Calculated properties

RuAl (space group Pm-3m), adsorbed atomic O on the (110) surface, unreconstructed, with the step along [1-11], on the vicinal (5 4 -1) surface with terraces 10.9 Å wide, one O per 10.3 Å of step, with O at the step, bonded to 1 Al of the step's edge, 1 Ru of the step's edge and 1 Ru of the terrace
functional: GGA-PBEsol
remark: not checked against measurements
energy relative to its best terrace site: -0.07 eV